Q: What does PBEsol give for the band of the symmetric Al-C stretch of CH3 bonded to Al (mixed with the rock of CH3 bonded to Al; the higher in wavenumber of 2 such; one mode per cell) at the reacting site after the step O-SiMe3* + Al2Me6 → O-Al2Me5* + SiMe4 (earlier: SiMe3(NMe2) binds at O-H and loses NMe2 as HNMe2) on hydroxylated (101) face of α-cristobalite SiO2 with 4.9 OH nm⁻² present as single silanols (in-plane cell area of 1.6 nm²) (remark: such values missed their lab check in r2SCAN+rVV10; the product may have lower forms)?
A: The harmonic frequency ω is 577 cm⁻¹.